bare Ru(0001), reaction SiMe3(NHSiMe3) → Si2C5H16N* + CH3* (SiMe3(NHSiMe3) = hexamethyldisilazane), 1.01 nm² cell
functional: optB88-vdW//r2SCAN+rVV10
remark: r2SCAN+rVV10 missed its lab check on barriers
activation barrier relative to the adsorbed state: 0.73 eV
ΔE<sub>TS</sub> (vs. separated reactants): -0.15 eV

α-cristobalite SiO2(101) with 4.9 single silanols per nm², etch step (*O)3Zr(OH) + HF(g) → (*O)3ZrF + H2O(g) (HF replacing OH; Zr in place of the reacting Si atom), 1.63 nm² cell
functional: rev-vdW-DF2//r2SCAN+rVV10
remark: r2SCAN+rVV10 missed its lab check on barriers; a barrierless path may exist; a higher saddle may lie on the way; the saddle covers only a later part of the step
ΔE‡ relative to the initial state of the path: 0.36 eV
transition state energy E<sub>TS</sub> referenced to the free reactants: -1.11 eV
overall activation barrier including desorption (largest uphill energy difference from any state to a later one): 0.97 eV

clean Si(001) 2×1, reaction NH3(g) → NH2* + H* (dissociative adsorption; NH2 goes to the Si atom and H to the Ge atom) at neighbouring atoms of two dimers in one row (bare Si and bare Ge), 2.36 nm² cell
functional: rev-vdW-DF2//r2SCAN+rVV10
remark: r2SCAN+rVV10 missed its lab check on barriers; a state with two lone dangling bonds may have a lower, spin-polarized form; the adsorbed state is at another site
E<sub>a</sub> from the adsorbed state: 1.09 eV

otherwise clean silicon (001)-(2×1) surface, reaction H* + H* → H2(g) (recombinative desorption) at the two atoms of one dimer (Si-H and Si-H), 2.36 nm² cell
functional: r2SCAN+rVV10
remark: this method missed its lab check on barriers
barrier height: 2.47 eV
reverse barrier height with respect to the products in their adsorbed state: 0.44 eV

fluorinated monoclinic HfO2(-111), with 18.3 F per nm², ligand transfer F* + HCOOH → HCOO* + HF, which hands HCOO to a top Hf atom (originally bonded to 5 F and 3 O), 1.31 nm² cell
functional: HSE06-D3(BJ)//r2SCAN+rVV10
remark: r2SCAN+rVV10 missed its lab check on barriers; the saddle may be that of another motion; the starting site has a lower form; the surface is metastable, as it has a lower form
E<sub>a</sub> from the adsorbed state: 1.44 eV
apparent activation barrier relative to the separated reactants: 0.19 eV
energy barrier of the back reaction from the adsorbed products: 0.07 eV

uncovered amorphous Al<sub>2</sub>O<sub>3</sub> surface, ligand transfer O* + CCl4 → O-CCl3* + Cl*, which hands Cl to a top Al atom (originally bonded to 3 O), 1.11 nm² cell
functional: HSE06-D3(BJ)//r2SCAN+rVV10
remark: not checked against measurements; one patch of a glass that a learned potential made
E<sub>a</sub> from the adsorbed state: 0.74 eV
apparent activation barrier relative to the separated reactants: 0.01 eV
reverse activation energy: 2.57 eV
effective barrier, defined as the largest rise from any state to a later state: 0.74 eV

β-Si3N4(0001) with 6.0 NH2 and 6.0 NH per nm², reaction N-SiH3* + N → N-SiH2* + NH (hydrogen abstraction by a radical; following N-H* + SiH3(NiPr2) → N-SiH3* + HNiPr2; the grafted Si is bonded to one NH of the surface), 1.50 nm² cell
functional: RPBE//r2SCAN+rVV10
remark: not checked against measurements
activation energy E<sub>a</sub> measured from the adsorbed state: 0.21 eV
transition state energy E<sub>TS</sub> referenced to the non-interacting reactants: 0.25 eV
back-reaction barrier from the surface-bound products: 0.27 eV
largest energy rise from any state to any later state along the reaction coordinate, including product desorption: 0.25 eV

bare TiN(100), reaction Ru(chd)(CO)3 → Ru(chd)(CO)2* + CO* (Ru(chd)(CO)3 = tricarbonyl(1,3-cyclohexadiene)ruthenium) at a full inhibitor layer of butanal (bound by butanal → C4H7O* + ½ H2; 5.6 per nm²), less one molecule per cell,, 1.78 nm² cell
functional: r2SCAN+rVV10
remark: not checked against measurements; its electronic state is in doubt
activation barrier relative to the adsorbed state: 1.79 eV

amorphous WO3 with 4.1 OH per nm² (a model of tungsten's native oxide), reaction O-H* + HfCpCl3 → O-Hf(C5H5)Cl2* + HCl (HfCpCl3 = trichloro(cyclopentadienyl)hafnium), 1.46 nm² cell
functional: r2SCAN+rVV10
remark: this method missed its lab check on barriers; a lower path may exist; one patch of a glass that a learned potential made
activation barrier relative to the adsorbed state: 0.61 eV
ΔE<sub>TS</sub> (vs. separated reactants): -0.61 eV

4H-SiC(0001):H (1 H per top Si), etch step (*C)3SiH + H2O(g) → (*C)3Si(OH) + H2(g) (H2O replacing H), 0.98 nm² cell
functional: HSE06-D3(BJ)//r2SCAN+rVV10 with a CCSD(T) cluster correction
remark: r2SCAN+rVV10 missed its lab check on barriers; on the hexagonally stacked one of this polytype's two terraces
E<sub>a</sub> (from the adsorbed state): 1.82 eV
transition state energy E<sub>TS</sub> referenced to the free reactants: 1.72 eV
energy barrier for the back reaction from the adsorbed product complex: 2.67 eV